First-principles data

We ran r²SCAN ΔSCF on r²SCAN+rVV10 geometries on a surface Cu atom (bonded to 9 Cu, and to N of the adsorbate; 0.2 Å above the adsorbate-free surface's top heavy atom; one of 2 alike) beside the adsorbed product of the step aniline → NHPh* + H* (aniline dissociates at a bond to H) on pristine Cu(111) (surface coverage 1.14 nm⁻²) (remark: its lab check passed, but had no case like this; the product may have lower forms) and found that its binding energy Eb of the copper 2p3/2 level with respect to the Fermi energy after calibration to one experimental line is 932.44 eV, its ΔBE(Cu 2p3/2) vs. the substrate peak is -0.36 eV, its initial-state contribution to the substrate-referenced copper 2p3/2 binding-energy shift is -0.32 eV and its Cu 2p3/2 XPS shift due to final-state effects, measured from the substrate's own peak is -0.04 eV.